Computed values

Q: What does r²SCAN give for MgHfZn17 [R3m]?
A: The wavelength of the dip in reflectivity is 660 nm and the minimum reflectance of the dip is 63 %.

Task: estimate the r²SCAN result for Cr3Sn2Se8 [C2/m].
Answer: atomic volume 23.7 Å^3/atom

Q: What does r²SCAN give for Ag6Au5Ga [Immm]?
A: The bare intraband plasma frequency ħω_p is 7.62 eV, the smallest principal value of unscreened ħω_p is 6.94 eV, the −ε1/ε2 at 633 nm is 2.5, the solar absorptivity of the opaque material is 17 %, the luminous transmittance of a 10 nm thick film is 42 % and the hyperbolic window width is 0.00 eV.

Task: estimate the r2SCAN+rVV10 result for NaUSn2S6 [R3].
Answer: minimum Sn–S interatomic distance 2.53 Å, minimum U–S interatomic distance 2.63 Å and minimum Na–S interatomic distance 2.78 Å